Crystal & Space group & System & Functional & Remark & Result \\
\hline
wurtzite AlN & P63mc & C on N's site next to C on N's site, charge +3, spin 1/2, about Cs symmetry, nucleus: N with 4 Al at 1.85 to 1.90 Å, 3.33 Å from the atom with the most spin & r²SCAN on HSE06 geometries & in a test radical the isotropic part was over 25% off the all-electron value & ¹⁴N Fermi contact hyperfine constant 5.35 MHz; axial part b of the ¹⁴N hyperfine interaction (A∥ = a$_{iso}$ + 2b) 1.43 MHz \\
bare Ru(0001) & - & band of the symmetric N-C stretch of CH3 bonded to N (one mode per cell) at the reacting site after the step SiMe3* → SiMe2* + Me* (earlier: SiMe3(NMe2) dissociates at its bond to NMe2), 1.0 nm² cell & r²SCAN+rVV10 & the product may have lower forms & average length of the stretching bonds 1.462 angstrom; axial component of the bond's Cartesian interatomic force constant 18.4 eV/Å² \\
non-crystalline InGaZnO$_{4}$ carrying 6.9 OH per nm² of surface & - & N atom (in C5H14NOSn; bonded to 2 C and Sn, and to Ga of the surface) of the adsorbed product of the step O-Sn(iPr)(NMe2)2* + H2O → O-Sn(iPr)(NMe2)(OH)* + HNMe2 (earlier: Sn(iPr)(NMe2)3 binds at O-H and loses NMe2 as HNMe2), adsorbed at an areal density of 0.86/nm² & r²SCAN+rVV10 & one small patch, and a learned potential made the glass; the surface is metastable, as it has a lower form; the product may have lower forms & N–C bond length 1.48 angstrom; N–Sn bond length 2.23 angstrom; N–Ga bond length to the surface 1.98 angstrom; vertical distance above the highest heavy atom of the adsorbate-free surface 0.7 angstrom \\
amorphous HfO2 with 6.7 OH per nm² & - & C atom (bonded to 3 H and Si) of intact adsorbed SiMeCl3, coverage 0.84 per nm² & r²SCAN ΔSCF on r²SCAN+rVV10 geometries & not checked against measurements; one small patch, and a learned potential made the glass; at best metastable, as a reacted form is lower; a bond of the surface opens & core-level C 1s binding-energy shift (relative to C bonded to 3 H and Si in gaseous SiMeCl3) -1.85 eV; initial-state part of the C 1s shift (relative to C bonded to 3 H and Si in gaseous SiMeCl3) -0.75 eV; final-state (screening) part of the C 1s shift (relative to C bonded to 3 H and Si in gaseous SiMeCl3) -1.10 eV \\
gaseous Si(CH2CH3)4 & - & - & ωB97X-D3(BJ) & - & permanent dipole moment 0.00 D \\
bare Si(100), with buckled dimers (p(2×2)) & - & surface Si atom (bonded to 3 Si, and to N of the adsorbate; 0.3 Å below the adsorbate-free surface's top heavy atom; one of 2 alike) beside intact adsorbed Ta(NtBu)(NEt2)3, coverage 0.42 per nm² & PBEsol ΔSCF on r²SCAN+rVV10 geometries & its lab check passed, but had no case like this; at best metastable, as a reacted form is lower & binding energy E$_{b}$ of the silicon 2p3/2 level with respect to the vacuum level of the surface without adsorbates (calibrated to one measured line) 104.74 eV; Si 2p3/2 core-level shift with respect to the substrate line 0.40 eV \\
Q³ α-cristobalite SiO$_{2}$(101) surface (4.9 SiOH nm⁻²) & - & band of the Hf-Cl stretch of Cl bonded to Hf (the higher in wavenumber of 2 such; one mode per cell) at the reacting site after the step Ge-O-H* + HfCl4 → Ge-O-HfCl3* + HCl (earlier: GeCl4 binds at O-H and loses Cl as HCl, then H2O replaces the grafted group's Cl with OH, releasing HCl (three times)), 1.6 nm² per periodic cell & rev-vdW-DF2 & such values missed their lab check in r2SCAN+rVV10; the product may have lower forms; less sure, as it couples to atoms that were held & ω$_{harm}$ 387 cm⁻¹ \\
gaseous MoCl4(PMe3) & - & name: tetrachloro(trimethylphosphine)molybdenum & binary-encounter-Bethe (BEB) theory on G0W0 levels//ωB97X-D3(BJ) & not checked against measurements & total electron-impact ionization cross section at 70 eV 32.6 Å²; total electron-impact ionization cross section at 100 eV 31.2 Å²; total electron-impact ionization cross section at 200 eV 24.0 Å²; total electron-impact ionization cross section at 500 eV 13.8 Å²; total electron-impact ionization cross section at 1000 eV 8.27 Å² \\